Computed values

1. Mo2Sn3Si (Fmm2): DFT-r2SCAN computed band gap 0.00 eV
2. SnSi2Ge3 (I-4m2, No. 119), uniaxial [001] strain of +2%: LC-ωPBE computed smallest direct gap 5.343 eV
3. In2AuSc3 (P4/mmm, No. 123): DFT-PBEsol resistivity times mean free path, ρλ (along c) 12.54 10⁻¹⁶ Ω m²
4. ordered Ga0.5Al0.5Bi (I-42d, No. 122): DFT-PBEsol shear modulus (Hill average) 21.24 GPa, Young's modulus (Hill average) 54.61 GPa, elastic constant C11 62.13 GPa, elastic constant C12 32.44 GPa, elastic constant C13 32.65 GPa, elastic constant C33 61.96 GPa
5. ordered Sr0.5Ca0.5GeSe2 (P2/m, No. 10), (001) plane strained biaxially by +2.4%: DFT-PBEsol lowest optical phonon at the zone centre (negative if imaginary) -34.85 cm⁻¹
6. GaZnAuSr (R3m, No. 160): DFT-r2SCAN volume 23.6 Å³ per atom
7. zinc-blende strontia: AFQMC bulk modulus 65 GPa; vs experiment: SrO (halite, Fm-3m): bulk modulus = 91 GPa (298 K, isothermal)
8. ordered Sc0.6Al0.4N (Immm, No. 71): DFT-r2SCAN (remark: doubtful) electron effective mass 0.39 electron masses
9. NaLiSe (R-3m): DFT-PBEsol (remark: doubtful: two programs disagree under PBEsol) lowest optical phonon at the zone centre (negative if imaginary) 62.93 cm⁻¹
10. In2RhY (Cmcm, No. 63): DFT-r2SCAN shear modulus (Hill average) 32.04 GPa, Young's modulus (Hill average) 86.53 GPa, Poisson's ratio (Hill average) 0.350, longitudinal speed of sound in a polycrystal 4.149 km/s, transverse speed of sound in a polycrystal 1.991 km/s, elastic Debye temperature 239.1 K
11. AgMo4 (I4/m, No. 87): DFT-PBEsol (remark: doubtful: the average over energy may be far from the value at the Fermi level itself, and can even change the other way) density of states within about 0.2 eV of the Fermi level 0.920 states/eV per atom
12. AlZr4C2As (P-6m2, No. 187): r2SCAN+SOC volume 17.0 Å³ per atom
13. PtSnTiSe6 (P312, No. 149): r2SCAN+rVV10 computed smallest direct gap 0.533 eV
14. ordered LiGaSe1.5S0.5 (C2, No. 5): DFT-r2SCAN hole mass (harmonic mean over directions) 0.528 m_e, highest zone-centre vibration of the computed cell 363.9 cm⁻¹, energy of mixing from LiGaS2 and LiGaSe2 in the I-42d structure 3.115 meV/atom
15. In6GaP7 (R3m): PET-MAD-S 1.6 (machine-learned potential) bulk modulus 66 GPa
16. Al3GaN3P (Cm, No. 8), (010) plane strained biaxially by +3%: DFT-r2SCAN lowest optical phonon at the zone centre (negative if imaginary) 145.3 cm⁻¹